Computed values

CaNbO4 (calcium niobium oxide) [P-1, no. 2], (110) face, 11.2 Å thick film by MACE-MPA-0 (machine-learned potential) → surface energy 0.53 J/m2
Y4SiGeS2 [I-4m2], (100) surface, 8.5 Å film by DFT-HSE06 (remark: doubtful: it includes the strain energy of another functional's geometry) → surface energy 0.77 J/m2
intermetallic Ti2Rh (001) [Cmcm, no. 63], 10.9 Å thick film by DFT-HSE06 (remark: doubtful: it includes the strain energy of another functional's geometry) → surface energy 2.10 J/m2
intermetallic Y2Ir3Ga (10-10) [P63/mmc, no. 194], 9.5 Å thick film by HISS (remark: doubtful: it includes the strain energy of another functional's geometry) → surface energy 2.05 J/m2
rhodium(III) oxide(II), (010) face, 7.7 Å thick film by DFT-PBEsol → surface energy 1.82 J/m2
SrCa5Se6 (strontium calcium selenide) [C2/m, no. 12], (010) face, 12.6 Å thick film by PET-OMat-S+D3(BJ) (machine-learned potential) → surface energy 1.05 J/m2
B2CS [I-42d], (110) surface, 5.8 Å film by DFT-HSE06 → surface energy 1.73 J/m2
neptunium monosulfide (NpS) [Fm-3m, no. 225], (001) face, 5.4 Å thick film by DFT-r2SCAN → surface energy 0.59 J/m2
Cu2CdSiS3Se [Cm], (010) surface, 3.9 Å film by PET-OMat-S (machine-learned potential) → surface energy 0.40 J/m2
pseudobrookite-type Sc2TiO5 (001), 20.0 Å thick film by DFT-PBEsol → surface energy 1.10 J/m2
ScNb2B4 (scandium niobium boride) [Immm, no. 71], (100) face, 7.8 Å thick film by HISS (remark: doubtful: it includes the strain energy of another functional's geometry) → surface energy 3.79 J/m2
orthorhombic perovskite bismuth indate (100) [Pna21, no. 33], 11.9 Å thick film by PBEsol+D3 (remark: doubtful: it includes the strain energy of another functional's geometry) → surface energy 1.27 J/m2
Ti2NSb [P63/mmc], (10-10) surface, 13.9 Å film by DFT-HSE06 (remark: doubtful: it includes the strain energy of another functional's geometry) → surface energy 2.06 J/m2
intermetallic MnCo3Ga4 (110) [P4/mmm, no. 123], 7.9 Å thick film by HSEsol (remark: doubtful: it includes the strain energy of another functional's geometry) → surface energy 1.28 J/m2
intermetallic CoGa2 (001) [Cmcm, no. 63], 6.9 Å thick film by DFT-r2SCAN → surface energy 1.42 J/m2
intermetallic Au8Zn2Sn (001) [C2/m, no. 12], 12.8 Å thick film by DFT-PBEsol → surface energy 1.08 J/m2
intermetallic Ti2Fe (101) [I4/mmm, no. 139], 8.4 Å thick film by DFT-r2SCAN → surface energy 2.52 J/m2
MoPd2 [Cmcm], (001) surface, 11.1 Å film by SOGGA (remark: doubtful: it includes the strain energy of another functional's geometry) → surface energy 2.25 J/m2
ZrTiNb2N4 [P3m1], (11-20) surface, 7.5 Å film by MS-B86bl (remark: doubtful: it includes the strain energy of another functional's geometry) → surface energy 2.45 J/m2
intermetallic TaMo8 (110) [I4/mmm, no. 139], 13.3 Å thick film by EAM (force field) → surface energy 2.10 J/m2
zinc molybdate (ZnMoO4) [P21/c, no. 14], (010) face, 10.2 Å thick film by DFT-r2SCAN → surface energy 0.28 J/m2
Ca6Sn2O [Fm-3m], (111) surface, 11.2 Å film by DFT-PBEsol → surface energy 0.90 J/m2
intermetallic AgCu2Al (110) [P4mm, no. 99], 8.7 Å thick film by r2SCAN+D3(BJ)+SOC (remark: doubtful: it includes the strain energy of another functional's geometry) → surface energy 1.63 J/m2
LaRhIn2 [Cmcm], (001) surface, 15.8 Å film by DFT-PBEsol → surface energy 1.24 J/m2
In3Ga2P3Sb2 [Cm], (010) surface, 8.4 Å film by r2SCAN+D4 (remark: doubtful: it includes the strain energy of another functional's geometry) → surface energy 0.65 J/m2
intermetallic Ag2Sn (100) [I4/mmm, no. 139], 3.6 Å thick film by DFT-HSE06 (remark: doubtful: it includes the strain energy of another functional's geometry) → surface energy 0.66 J/m2
CoTi2S4 [C2/m], (001) surface, 10.2 Å film by HISS (remark: doubtful: it includes the strain energy of another functional's geometry) → surface energy 1.68 J/m2
intermetallic HfTi2Al4 (101) [I4/mmm, no. 139], 8.3 Å thick film by DFT-HSE06 (remark: doubtful: it includes the strain energy of another functional's geometry) → surface energy 1.86 J/m2
CoPdAu2Sn4 [C2/m], (010) surface, 8.3 Å film by WC (remark: doubtful: it includes the strain energy of another functional's geometry) → surface energy 1.17 J/m2
intermetallic Ta5RhPt4 (110) [P4/mmm, no. 123], 7.9 Å thick film by AM05 (remark: doubtful: it includes the strain energy of another functional's geometry) → surface energy 3.07 J/m2
Hf3CSb (100) [Cmcm, no. 63], 5.2 Å thick film by MACE-MPA-0 (machine-learned potential) → surface energy 1.95 J/m2
Ti2Te3 (titanium telluride) [C2/m, no. 12], (010) face, 5.6 Å thick film by HSE12s (remark: doubtful: it includes the strain energy of another functional's geometry) → surface energy 0.62 J/m2